First-principles data

r²SCAN gives Pt4TiHf2Sb4 [I-42m, no. 121] a n (E ⊥ c) of 4.082 and a n (E ∥ c) of 3.982.
r²SCAN gives SrB2Se6 [Cmc2_1, no. 36] (remark: signs depend on the cell's orientation) a SHG coefficient d31 of -6.13 pm/V, a SHG coefficient d33 of -4.67 pm/V and a SHG coefficient d32 of -1.89 pm/V.
r²SCAN gives AgBiS2 (silver bismuth disulfide) [R-3m, no. 166] an ε_inf of 14.6, an ionic dielectric constant of 73.7, a refraction index of 3.83, a double refraction of 0.474, a sub-bandgap reflectance of 0.343 and a high-frequency polarizability α∞ of 17.4 Å³ per formula unit.
r2SCAN+U and HSE06 predicts that Ca2CoTeO6 [P21/c] has an ε_inf of 3.73, an ionic dielectric constant of 9.52, a refraction index of 1.93, a double refraction of 0.013, a sub-bandgap reflectance of 0.101 and a high-frequency polarizability α∞ of 13.4 Å³ per formula unit.